Simulation summary

Q: What does HSE06 ΔSCF on r2SCAN+rVV10 geometries give for an O atom (bonded to H and C, and to Hf of the surface; donating an H bond to O) of intact adsorbed acetylacetone (enol) on F-terminated amorphous HfO2 (6.7 F nm⁻²) (coverage 0.84 × 10¹⁴ cm⁻²) (remark: its lab check passed, but had no case like this; one small patch, and a learned potential made the glass; the surface is metastable, as it has a lower form)?
A: The core-level O 1s binding energy (from the vacuum level of the adsorbate-free surface, calibrated to one measured line) is 539.93 eV and the core-level O 1s binding-energy shift (relative to the substrate's own line) is 4.30 eV.

Task: estimate the HSE06 on r2SCAN geometries result for an O atom (bonded to 1 In and 3 Zn; 3.79 Å from the defect) at interstitial H (charge -1; as a hydroxyl; nearest metals Zn at 2.5 Å, Zn at 2.5 Å, Zn at 2.5 Å, Zn at 2.6 Å and Zn at 3.1 Å) in non-crystalline In-Zn oxide of metal composition In:Zn = 1:5 (remark: such values missed their lab check; a learned potential made the glass; it may ionize in a larger cell; metals trap two of the electrons, and in HSE06 such forms are almost never as stable as charge +1).
Answer: quadrupole coupling C_Q of ¹⁷O -2.66 MHz

Task: estimate the harmonic transition-state theory on optB88-vdW//rev-vdW-DF2 result for the reaction Ir(CH2CHCHCH2)(Cp)* → Ir(CH2CHCCH2)(Cp)* + H* on Ir(111) precovered with 5.6 NH per nm² (surface cell area 1.61 nm²) (remark: the same calculation in rev-vdW-DF2 missed its lab check on clean surfaces' barriers; the layer rearranges into a lower form than its reference; the layer has a lower arrangement that the search missed; counts from the reactant's rearranged layer; the top may be too high, as its layer is in a higher form than the reactant's; the search may have missed a lower arrangement of the layer; may be too fast, as any rise to the separated fragments isn't counted).
Answer: log10 of the forward rate constant in s⁻¹ (200 °C) 0.9, log10 of the forward rate constant in s⁻¹ (300 °C) 2.9 and log10 of the forward rate constant in s⁻¹ (400 °C) 4.3

Task: estimate the r2SCAN meta-GGA result for an O atom (bonded to 2 In and 2 Zn; 2.41 Å from the defect) at an O vacancy (charge +2; the missing O was bonded to 1 In and 2 Zn; nearest metals Zn at 2.0 Å, Zn at 2.4 Å, In at 2.7 Å, Ga at 3.1 Å and Ga at 3.5 Å) in amorphous indium gallium zinc oxide with an atomic ratio of In:Ga:Zn = 1:1:2 (remark: not checked against measurements; a learned potential made the glass; without the cell's charged background, about 0.2 eV higher per unit of positive charge; with the core hole its sign may differ).
Answer: initial-state O 1s binding-energy shift (relative to its element's mean in the defect-free film) 0.31 eV and initial-state O 1s binding-energy shift (relative to the same atom without the defect) 0.50 eV